optB86b-vdW on r2SCAN geometries gives vanadium diffusion by exchange with a vacancy in hexagonal tantalum aluminum carbide (Ta2AlC) [No. 194] (Al-site substitutional–vacancy pair, vacancy also on the Al site) a m_V, lowest-energy state of 0 Bohr magnetons.